{"compound": "Ti2Cd", "space_group": "I4/mmm", "method": "mBEEF", "remark": "doubtful: it includes the strain energy of another functional's geometry", "enthalpy of formation [eV atom⁻¹]": -0.10}
{"compound": "potassium silver bromide KAgBr₂", "space_group": "Pmmm, orthorhombic", "system": "(3+3) SL", "method": "DFT-LDA", "enthalpy of formation [eV atom⁻¹]": -1.25}
{"compound": "calcium magnesium tin oxide CaMgSn₂O₆", "space_group": "Amm2, orthorhombic", "system": "(1+1) SL", "method": "HSE06 hybrid DFT", "enthalpy of formation [eV atom⁻¹]": -2.10}
{"compound": "Ti4Fe3Ir", "space_group": "P4/mmm", "method": "r2SCAN meta-GGA", "remark": "doubtful", "enthalpy of formation [eV atom⁻¹]": -0.44}